DFT results

[PBEsol] AlSbO4 [Cmcm]: lowest ω_opt(Γ) (< 0 if imaginary) = 42.66 cm⁻¹
[r2SCAN+D3(BJ)] rhombohedral LuGaAl₂O₆ [R3m, #160]: ΔHf = -3.01 eV atom⁻¹
[PBEsol+DMFT] cubic VRhSn [F4̄3m, #216]: theoretical band gap = 0.32 eV
[PBE0] Cs2PbF6 [P-3m1], at 6 GPa: theoretical direct band gap = 6.791 eV